- CaSi2B2O8 (P-1): DFT (r2SCAN) bulk modulus B 169 GPa; vs experiment: CaSi2B2O8 (danburite, Pnma): bulk modulus 113.6 GPa (single crystal, 298 K, pressure derivative fixed at 4, single-crystal X-ray diffraction)